Calculations on CeHgOSb [P4/nmm] with r2SCAN yield a μ_0M_s of 0.13 T. With r2SCAN, we obtain for AuGeTe [P3m1] an average volume per atom of 23 Å³ per atom. Calculations on C15H18Cl2O [C2] with r2SCAN + SOC yield a spin-splitting energy ΔE (VB) of 0.00 meV and a conduction-band spin splitting Δ_c of 0.00 meV. Calculations on AgBiO6Sr3 [R-3c] with r2SCAN shifted to the HSE06 gap yield a refractive index in the long-wavelength limit of 1.99, a high-frequency dielectric constant of 3.97, a n at 589 nm of 2.05, a Δn (long-wavelength limit) of 0.029, a birefringence value (Δn) at λ = 589 nm of 0.030 and an Abbe's number of 20. Calculations on I6K2Zr [R-3] with r2SCAN+rVV10 yield a size of the Zr NMR quadrupolar coupling C_Q of 2.03 MHz, a Zr NQR frequency ν_NQR (highest line) of 0.608 MHz, an electric field gradient V_zz at I of 19.2 ×10²¹ V/m², an I quadrupolar asymmetry parameter η_Q of 0.13, a size of the I NMR quadrupolar coupling C_Q of 320 MHz and an I NQR frequency ν_NQR (highest line) of 95.6 MHz. With r2SCAN+rVV10, we obtain for Cs2CuCl5 [I4mm] a calculated lowest direct bandgap of 0.57 eV. With r2SCAN, we obtain for Am5As2ClO10 [C2/m] a density of states effective mass for electrons of 12 m_e, a conduction band effective density of states N_c at 300 K of 1e+21 per cm³, a ΔE to next CB (same spin) of 0.00 eV, a m_h* of 21 m_e, a valence-band density-of-states effective mass of 12 m_e and a valence band effective density of states N_v at 300 K of 1e+21 per cm³. With r2SCAN, we obtain for GaPrPt [Pnma] a colour parameter L* of 76, an a* coordinate in CIELAB color space of 3, a b* of 5 and a CIELAB chroma of 6. With r2SCAN+rVV10, we obtain for At3KNa2 [I4/mmm] an enthalpy of formation of -1.3 eV per atom. Calculations on B4FeW [P-6m2] with r2SCAN yield a smallest boron–boron separation d_min of 1.79 angstrom, a nearest-neighbour Fe–B distance of 2.03 angstrom and a nearest-neighbour W–B distance of 2.25 angstrom. With r2SCAN+rVV10, we obtain for Na5P2Rb [Immm] an average volume per atom of 30 Å³ per atom. With r2SCAN+U, we obtain for FeMg3O8Si2 [Pmc21] an E above hull of 1 meV per atom and a mass per unit volume of 3.53 g/cc. Calculations on Ag4LaMg6 [P-6m2] with r2SCAN yield an absorptive part of the interband relative permittivity at 0.5 eV of 110, an absorptive part of the interband relative permittivity at 0.75 eV of 59, an absorptive part of the interband relative permittivity at 1 eV of 32, an absorptive part of the interband relative permittivity at 1.25 eV of 25, an absorptive part of the interband relative permittivity at 1.5 eV of 19 and an absorptive part of the interband relative permittivity at 2 eV of 10. Calculations on Ru5GaAl4 [P4/mmm] with r2SCAN yield a number of electrons in occupied 4d states per Ru atom of 7.6, a normalized first moment of the occupied Ru 4d projected density of states about E_F of -2.12 eV, a number of electrons in occupied 4s states per Ga atom of 0.9, a normalized first moment of the occupied Ga 4s projected density of states about E_F of -7.46 eV, a number of electrons in occupied 4p states per Ga atom of 2.0 and a normalized first moment of the occupied Ga 4p projected density of states about E_F of -3.92 eV. Calculations on AuTiV2 [P42/mmc] with r2SCAN yield an unscreened Drude plasma energy of 2.41 eV, a lowest volume plasmon energy E_p of 13.57 eV, a −ε_1/ε_2 at 633 nm of 0.04, a solar-weighted absorptance of an optically thick sample of 39 %, a light transmittance τ_v of a 10 nm layer of 18 % and an average interband ε₂ between 800 and 2500 nm of 53. Calculations on CeCs2Ho2Se6 [C2/m] with HSE06 (remark: 4f levels left out) yield a calculated lowest direct bandgap of 2.10 eV.